DFT results

crystal & space group & method & remark & energy of mixing from LaAlO3 and LaGaO3 in the Pm-3m structure [meV/atom] \\
\hline
La3AlGa2O9 & P-3m1 & SevenNet-l3i5 (machine-learned potential) & doubtful: the cell and its end members may not have kept one structure & 0.558 \\